DFT results

compound  symmetry  case  method  remark  result
LuOs3B2  P6/mmm  +1.6% biaxial strain in the (10-10) plane  DFT-r2SCAN  -  density of states N(E) averaged over approximately E_F ± 0.2 eV 0.528 states/eV per atom; ΔE vs. the undeformed cell 9.091 meV per atom; mean in-plane stress σ_∥ (positive = tensile) 6.693 GPa
Li₄ZnGeO₄  C2/m  -  MACE-MPA-0 (machine-learned potential)  -  ΔH_f -1.6 eV/atom
TiWTaC₃  C2/m  -  DFT-r2SCAN  -  density of states N(E) averaged over approximately E_F ± 0.4 eV 0.338 states/eV per atom
WMoO4  Cmmm  +1.5% uniaxial strain along [010], other dimensions held  RPBE  -  calculated bandgap 0.0 eV
Mo₃Cr₃Pb₂  R32  -  DFT-r2SCAN  doubtful  atomic volume 17 Å³ per atom
AlBiFe₂O₆  R3  -  MACE-MPA-0 (machine-learned potential)  -  arithmetic mean of the Voigt and Reuss shear moduli 60.48 GPa; polycrystalline Young's modulus (Hill) 160.6 GPa; C11 262.4 GPa; C12 128.8 GPa; C13 99.34 GPa; C33 227.9 GPa
MoReTe₄  P6̄m2  -  DFT (LDA)  doubtful: the k-mesh, or the interpolation on it, may be too coarse  total density of states (TDOS) at E_F 0.704 states/eV per atom
ZrS2  Pca21  -  DFT-PBEsol  -  atomic volume 19 Å³ per atom
LaPbAlTiO₆  P4₂/mmc  -  MACE-MPA-0 (machine-learned potential)  -  ΔH_f -2.9 eV/atom
La₂MnAlO₆  P4/mmm  -  DFT-r2SCAN  doubtful  density of states N(E) averaged over approximately E_F ± 0.2 eV 0.074 states/eV per atom; spin polarization near the Fermi level 98.35 %
Na₂PdF₆  Fm3̄m  -  SevenNet-0+D3(BJ) (machine-learned potential)  without LO-TO splitting  highest optical phonon frequency at Γ 603 1/cm
MnFeCo₃Pd₃  P4mm  -  WC  -  density of states N(E) averaged over approximately E_F ± 0.2 eV 0.952 states/eV per atom; spin polarization near the Fermi level -62.48 %; highest spin magnetic moment among all atomic sites 3.634 μB